DFT results

| compound | space group | system | method | a-axis lattice constant [Å] | lattice parameter c [Å] | density [g cm⁻³] | mean NN distance [Å] | shortest bond length from Ga to its first coordination sphere [Å] | first-shell Ga bond distance (max.) [Å] |
|---|---|---|---|---|---|---|---|---|---|
| Y2InGaO6 | P-6m2 | -1% biaxial strain in the (0001) plane | PBEsol | 3.554 | 11.94 | 5.827 | 2.056 | 1.869 | 2.052 |